First-principles data

transition state of the gas-phase oxidative addition Ru(chd)(CO)2 + H2 → RuH2(chd)(CO)2, singlet path, step 2 of 2; chd: 1,3-cyclohexadiene by ωB97X-D3(BJ) -> H-H distance (bond that the reaction breaks) 1.55 Å, H-H Mayer bond order (bond that the reaction breaks) 0.13, Ru-H distance (shorter bond that the reaction forms) 1.60 Å, Ru-H Mayer bond order (shorter bond that the reaction forms) 0.76, Ru-H distance (longer bond that the reaction forms) 1.61 Å, Ru-H Mayer bond order (longer bond that the reaction forms) 0.74
gas-phase oxidative addition Rh(Me-amd)(CO)2 + H2 → RhH2(Me-amd)(CO)2, Me-amd: N,N'-dimethylacetamidinate by ωB97X-D3(BJ) -> H-H distance (broken bond, in the product) 2.06 Å, H-H Mayer bond order (broken bond, in the product) 0.00, Rh-H distance (new bond in the product) 1.56 Å, Rh-H Mayer bond order (new bond in the product) 0.92, Hirshfeld charge on the Rh in the product 0.29 e
the gas-phase addition MoO2I2 + H2 → Mo(OH)2I2 by ωB97X-D3(BJ) -> H-H distance (broken bond, in the product) 4.23 Å, H-H Mayer bond order (broken bond, in the product) 0.00, H-O distance (new bond in the product) 0.97 Å, H-O Mayer bond order (new bond in the product) 0.93, Hirshfeld charge on the Mo in the product 0.64 e
SiH2Cl2 + HCl → SiHCl3 + H2 protolysis transition state in the gas phase, singlet path by ωB97X-D3(BJ) -> H-H distance (forming bond) 0.93 Å, H-H Mayer bond order (forming bond) 0.43
the transition state of the gas-phase addition WO2Cl2 + H2 → WH(O)(OH)Cl2, singlet path by ωB97X-D3(BJ) -> H-H distance (breaking bond) 1.09 Å, H-H Mayer bond order (breaking bond) 0.34, W-H distance (forming bond) 1.86 Å, W-H Mayer bond order (forming bond) 0.57, H-O distance (forming bond) 1.25 Å, H-O Mayer bond order (forming bond) 0.37
gas-phase oxidative addition IrCp(CO) + H2 → IrH2Cp(CO) by ωB97X-D3(BJ) -> H-H distance (broken bond, in the product) 1.97 Å, H-H Mayer bond order (broken bond, in the product) 0.03, Ir-H distance (new bond in the product) 1.58 Å, Ir-H Mayer bond order (new bond in the product) 0.88, Hirshfeld charge on the Ir in the product 0.06 e
RhCl(CO) + H2 → RhH2Cl(CO) (gas phase, oxidative addition) by ωB97X-D3(BJ) -> H-H distance (broken bond, in the product) 1.98 Å, H-H Mayer bond order (broken bond, in the product) 0.02, Rh-H distance (new bond in the product) 1.50 Å, Rh-H Mayer bond order (new bond in the product) 0.96, Hirshfeld charge on the Rh in the product 0.33 e
formation of RuO2(OH)2 from RuO4 and H2 via gas-phase addition by ωB97X-D3(BJ) -> H-H distance (broken bond, in the product) 3.11 Å, H-H Mayer bond order (broken bond, in the product) 0.00, H-O distance (new bond in the product) 0.97 Å, Hirshfeld charge on the Ru in the product 0.89 e
reaction intermediate of Ru(C6H6) + H2 → RuH2(C6H6) (oxidative addition, gas phase), triplet, with both the old and the new bonds by ωB97X-D3(BJ) -> H-H distance (bond that the reaction breaks) 0.88 Å, H-H Mayer bond order (bond that the reaction breaks) 0.61, Ru-H distance (shorter bond that the reaction forms) 1.75 Å, Ru-H Mayer bond order (shorter bond that the reaction forms) 0.37, Ru-H distance (longer bond that the reaction forms) 1.76 Å, Ru-H Mayer bond order (longer bond that the reaction forms) 0.40
the transition state of the gas-phase protolysis SiH2Cl2 + HN(CH3)2 → SiHCl2N(CH3)2 + H2, singlet path by ωB97X-D3(BJ) -> H-H distance (forming bond) 1.08 Å, H-H Mayer bond order (forming bond) 0.46
gas-phase addition Ta((CH3)3CN)(N(CH3)2)3 + H2 → TaH((CH3)3CNH)(N(CH3)2)3 by ωB97X-D3(BJ) -> H-H distance (broken bond, in the product) 3.12 Å, H-H Mayer bond order (broken bond, in the product) 0.00, Ta-H distance (new bond in the product) 1.78 Å, Ta-H Mayer bond order (new bond in the product) 0.98, H-N distance (new bond in the product) 1.02 Å, H-N Mayer bond order (new bond in the product) 0.92
the gas-phase oxidative addition Ir(acac)(CO) + H2 → IrH2(acac)(CO), acac: acetylacetonate by ωB97X-D3(BJ) -> H-H distance (broken bond, in the product) 1.59 Å, H-H Mayer bond order (broken bond, in the product) 0.09, Ir-H distance (new bond in the product) 1.55 Å, Ir-H Mayer bond order (new bond in the product) 0.89, Hirshfeld charge on the Ir in the product 0.14 e